Computed values

NaAlI4 (sodium aluminum iodide) (Pnma); r2SCAN+rVV10; bulk over shear modulus: 2.02; longitudinal sound speed: 2.14 km/s; transverse sound speed: 1.17 km/s; mean sound speed: 1.30 km/s; Debye temperature: 114 K; minimum lattice thermal conductivity: 0.21 W/(m K)
ZrInBi (P4/nmm); r2SCAN+rVV10 (remark: metallic, and in good metals electrons carry most of the heat); bulk over shear modulus: 1.65; longitudinal sound speed: 3.51 km/s; transverse sound speed: 2.03 km/s; mean sound speed: 2.25 km/s; Debye temperature: 228 K; minimum lattice thermal conductivity: 0.48 W/(m K)
BaZnSe2 (Pnma); r2SCAN+rVV10; bulk over shear modulus: 2.27; longitudinal sound speed: 3.57 km/s; transverse sound speed: 1.88 km/s; mean sound speed: 2.10 km/s; Debye temperature: 204 K; minimum lattice thermal conductivity: 0.43 W/(m K)
double perovskite Ca2TiSiO6; r²SCAN; bulk over shear modulus: 1.57; longitudinal sound speed: 9.90 km/s; transverse sound speed: 5.81 km/s; mean sound speed: 6.44 km/s; Debye temperature: 884 K; minimum lattice thermal conductivity: 2.5 W/(m K)
SrTa2Ir2 (I4/mmm); r²SCAN (remark: metallic, and in good metals electrons carry most of the heat); bulk over shear modulus: 2.34; longitudinal sound speed: 4.14 km/s; transverse sound speed: 2.16 km/s; mean sound speed: 2.42 km/s; Debye temperature: 259 K; minimum lattice thermal conductivity: 0.61 W/(m K)
Mg2AlSbO6 (R3); r²SCAN; bulk over shear modulus: 1.69; longitudinal sound speed: 8.45 km/s; transverse sound speed: 4.86 km/s; mean sound speed: 5.40 km/s; Debye temperature: 746 K; minimum lattice thermal conductivity: 2.2 W/(m K)
MnPt3Zn2 (P4/mmm); r²SCAN (remark: metallic, and in good metals electrons carry most of the heat); bulk over shear modulus: 2.59; longitudinal sound speed: 4.41 km/s; transverse sound speed: 2.23 km/s; mean sound speed: 2.50 km/s; Debye temperature: 306 K; minimum lattice thermal conductivity: 0.84 W/(m K)
LaMgPdGa2 (Imm2); r²SCAN (remark: metallic, and in good metals electrons carry most of the heat); bulk over shear modulus: 2.35; longitudinal sound speed: 4.35 km/s; transverse sound speed: 2.26 km/s; mean sound speed: 2.53 km/s; Debye temperature: 274 K; minimum lattice thermal conductivity: 0.65 W/(m K)
(H3O)HSO4 (hydronium hydrogen sulfate) (P2_1/c); r2SCAN+rVV10; bulk over shear modulus: 2.12; longitudinal sound speed: 4.22 km/s; transverse sound speed: 2.27 km/s; mean sound speed: 2.54 km/s; Debye temperature: 360 K; minimum lattice thermal conductivity: 1.1 W/(m K)
InB5O8(OH)2 (C2); r²SCAN; bulk over shear modulus: 1.72; longitudinal sound speed: 9.54 km/s; transverse sound speed: 5.46 km/s; mean sound speed: 6.06 km/s; Debye temperature: 904 K; minimum lattice thermal conductivity: 2.9 W/(m K)
SrCaAs2 (P-62m); r2SCAN+rVV10; bulk over shear modulus: 1.72; longitudinal sound speed: 4.55 km/s; transverse sound speed: 2.60 km/s; mean sound speed: 2.89 km/s; Debye temperature: 282 K; minimum lattice thermal conductivity: 0.58 W/(m K)
Y3Ni2In3 (P-62m); r²SCAN (remark: metallic, and in good metals electrons carry most of the heat); bulk over shear modulus: 2.38; longitudinal sound speed: 4.21 km/s; transverse sound speed: 2.19 km/s; mean sound speed: 2.45 km/s; Debye temperature: 260 K; minimum lattice thermal conductivity: 0.61 W/(m K)
K3NaTh2O6 (C2/c); r²SCAN; bulk over shear modulus: 2.01; longitudinal sound speed: 4.39 km/s; transverse sound speed: 2.40 km/s; mean sound speed: 2.68 km/s; Debye temperature: 306 K; minimum lattice thermal conductivity: 0.75 W/(m K)
V5RhPt4 (P4/mmm); r²SCAN (remark: metallic, and in good metals electrons carry most of the heat); bulk over shear modulus: 1.74; longitudinal sound speed: 5.42 km/s; transverse sound speed: 3.09 km/s; mean sound speed: 3.44 km/s; Debye temperature: 424 K; minimum lattice thermal conductivity: 1.1 W/(m K)
Co3CuAl4 (P4/mmm); r²SCAN (remark: metallic, and in good metals electrons carry most of the heat); bulk over shear modulus: 1.51; longitudinal sound speed: 7.12 km/s; transverse sound speed: 4.22 km/s; mean sound speed: 4.68 km/s; Debye temperature: 612 K; minimum lattice thermal conductivity: 1.7 W/(m K)
NaBa3PdO6 (R-3c); r²SCAN (remark: metallic, and in good metals electrons carry most of the heat); bulk over shear modulus: 2.10; longitudinal sound speed: 4.96 km/s; transverse sound speed: 2.68 km/s; mean sound speed: 2.99 km/s; Debye temperature: 353 K; minimum lattice thermal conductivity: 0.91 W/(m K)
PdCu4 (I4/m); r²SCAN (remark: metallic, and in good metals electrons carry most of the heat); bulk over shear modulus: 3.36; longitudinal sound speed: 4.89 km/s; transverse sound speed: 2.26 km/s; mean sound speed: 2.54 km/s; Debye temperature: 329 K; minimum lattice thermal conductivity: 0.99 W/(m K)
ThCr2Si2-type PrNi2As2 (I4/mmm); r²SCAN (remark: metallic, and in good metals electrons carry most of the heat); bulk over shear modulus: 2.05; longitudinal sound speed: 4.78 km/s; transverse sound speed: 2.60 km/s; mean sound speed: 2.90 km/s; Debye temperature: 337 K; minimum lattice thermal conductivity: 0.84 W/(m K)
Hf2Pt2GaSb (I-42d); r²SCAN; bulk over shear modulus: 2.27; longitudinal sound speed: 4.37 km/s; transverse sound speed: 2.30 km/s; mean sound speed: 2.57 km/s; Debye temperature: 280 K; minimum lattice thermal conductivity: 0.67 W/(m K)
ScAgZn4 (P6/mmm); r²SCAN (remark: metallic, and in good metals electrons carry most of the heat); bulk over shear modulus: 2.16; longitudinal sound speed: 4.55 km/s; transverse sound speed: 2.43 km/s; mean sound speed: 2.72 km/s; Debye temperature: 321 K; minimum lattice thermal conductivity: 0.82 W/(m K)
Sm2Rh3Ge (R-3m); r²SCAN (remark: metallic, and in good metals electrons carry most of the heat); bulk over shear modulus: 2.89; longitudinal sound speed: 4.48 km/s; transverse sound speed: 2.18 km/s; mean sound speed: 2.45 km/s; Debye temperature: 278 K; minimum lattice thermal conductivity: 0.71 W/(m K)
Y5Rh2Te (I4/mcm); r²SCAN (remark: metallic, and in good metals electrons carry most of the heat); bulk over shear modulus: 3.30; longitudinal sound speed: 3.75 km/s; transverse sound speed: 1.74 km/s; mean sound speed: 1.96 km/s; Debye temperature: 199 K; minimum lattice thermal conductivity: 0.47 W/(m K)
Co3Al3Si (R-3m); r²SCAN (remark: metallic, and in good metals electrons carry most of the heat); bulk over shear modulus: 1.68; longitudinal sound speed: 7.53 km/s; transverse sound speed: 4.34 km/s; mean sound speed: 4.82 km/s; Debye temperature: 620 K; minimum lattice thermal conductivity: 1.7 W/(m K)
La2AgSi3 (Imm2); r²SCAN (remark: metallic, and in good metals electrons carry most of the heat); bulk over shear modulus: 1.62; longitudinal sound speed: 5.21 km/s; transverse sound speed: 3.03 km/s; mean sound speed: 3.36 km/s; Debye temperature: 354 K; minimum lattice thermal conductivity: 0.79 W/(m K)